CaNi8Zn4 (space group I4/mmm), (110)-oriented surface, spin-restricted by r2SCAN → specific surface energy 1.7 J/m^2
Cu9O10 (space group P-1), (100)-oriented surface by r2SCAN+U+rVV10 → specific surface energy 1.2 J/m^2